Simulation summary

Task: estimate the transition-state theory on optB88-vdW//r²SCAN+rVV10 (no better than guessing on published processes) result for the initial uptake of MoO2Cl2 with no inhibitor on θ-TaN(0001), with a full layer of NH in the places of the next N versus amorphous HfO2 with 6.7 OH per nm² (precursor at 10 Pa) (remark: r2SCAN+rVV10 missed its lab check on sticking probabilities; first steps on ideal surfaces, not a film's selectivity; one patch of a glass that a learned potential made; this approach missed its lab check on selectivity).
Answer: log10(r(NH-covered TaN)/r(HfO₂)) at 250 °C -6.7, log10(r(NH-covered TaN)/r(HfO₂)) at 400 °C -6.2 and log10(r(NH-covered TaN)/r(HfO₂)) at 550 °C -5.7